- Magnéli phase V5O9 (P-1): rev-vdW-DF2 (remark: open d shells are described poorly without a U) maximum phonon frequency without non-analytical term correction (NAC) 637 1/cm, zero-point energy 0.066 eV per atom, phonon entropy at 298 K per mole of formula units 238.8 J/(mol K)
- Ti3Si (P42/n): rev-vdW-DF2 maximum phonon frequency without non-analytical term correction (NAC) 397 1/cm, zero-point energy 0.043 eV per atom, phonon entropy at 298 K per mole of formula units 104.8 J/(mol K)